DFT results

Formula	Symmetry	System	Method	Electronic density of states near the Fermi level (within about 0.4 eV) [states/eV per atom]
Ge2PbC3	P3m1	-	DFT-r2SCAN	0.151
HfTiN2	Pmmn	-	DFT-PBEsol	0.348
Ta2Nb3N5	P-6m2	neutral vacancy on the Nb sublattice (site 2 of 2), cell size N_atoms = 40	DFT-PBEsol	0.223
Si5C3	Pm	-	LAK	0.111
ZrTi4N5	C2/m	-	revTPSS	0.409
Zr2Te3Se	-	freestanding sheet	PW91	0.256
CaZn2Sb2	P-3m1	-	DFT-PBE	0.063
HfZrC2	R-3m	neutral vacancy on the C sublattice, cell size N_atoms = 28	DFT-PBE	0.195
W2MoReSe8	Pmm2	-	rev-vdW-DF2	0.227
NiAsP	Pca21	-	PBE+rVV10L	0.229
WSnS2Se2	P3m1	-	PBE+D3(BJ)	0.238
platinum	Fm-3m	substitutional Ag dopant, on 1 of 27 sublattice sites	DFT-PBE	1.430